Ba2Sc2AsP (Imma) was studied in PET-OMAD-S (machine-learned potential) (remark: without LO-TO splitting), where its highest optical phonon frequency at Γ equals 303 cm⁻¹.

Within DFT (r2SCAN), ZrNbAl4 (F-43m) (+0.5% biaxial strain in the (001) plane) (remark: without LO-TO splitting) is found to have a highest optical phonon frequency at Γ of 518 cm⁻¹.

LiCdAs (P63mc) was studied in DFT (PBEsol) (remark: without LO-TO splitting), where its highest optical phonon frequency at Γ equals 272 cm⁻¹.

Within DFT (PBEsol), HgBe5S3Se3 (P3m1) (remark: without LO-TO splitting) is found to have a highest optical phonon frequency at Γ of 626 cm⁻¹.

Within SG4, half-Heusler ZrNiGe (F-43m) (-1.5% biaxial strain in the (001) plane) (remark: without LO-TO splitting) is found to have a highest optical phonon frequency at Γ of 265 cm⁻¹.

Within hybrid DFT (HSE06), silver cadmium iodide (I-42m) (remark: without LO-TO splitting) is found to have a highest optical phonon frequency at Γ of 139 cm⁻¹.

Within DFT (PBEsol), Ta2PtAl3 (R-3m) (remark: without LO-TO splitting) is found to have a highest optical phonon frequency at Γ of 549 cm⁻¹.

Mn2CoIn (F-43m) was studied in PET-OMat-S (machine-learned potential) (remark: not the ground state; without LO-TO splitting), where its highest optical phonon frequency at Γ equals 233 cm⁻¹.

FrAgCu2Se2 (C2/m) was studied in r²SCAN+D3(BJ) (remark: without LO-TO splitting), where its highest optical phonon frequency at Γ equals 332 cm⁻¹.

V2MoCr (Fm-3m) (+0.75% uniaxial strain along [110]) was studied in MACE-MPA-0 (machine-learned potential) (remark: without LO-TO splitting), where its highest optical phonon frequency at Γ equals 263 cm⁻¹.

Within hybrid DFT (HSE06), MgHg2Zn2S5 (Imm2) (remark: without LO-TO splitting) is found to have a highest optical phonon frequency at Γ of 381 cm⁻¹.

NiPd2Zn (Fm-3m) was studied in hybrid DFT (HSE06) (remark: without LO-TO splitting), where its highest optical phonon frequency at Γ equals 215 cm⁻¹.